Computed values

Task: estimate the r2SCAN+rVV10 result for Dy-doped wurtzite GaN with Dy on 16.7% of cation sites (fully relaxed, single Ga₄₀Dy₈N₄₈ SQS, single domain) (remark: not checked against measurements).
Answer: stress-form piezoelectric constant (e33) 1.26 C/m², stress-form piezoelectric constant (e31) -0.56 C/m², stress-form piezoelectric constant (e15) -0.34 C/m² and e31,f -1.06 C/m²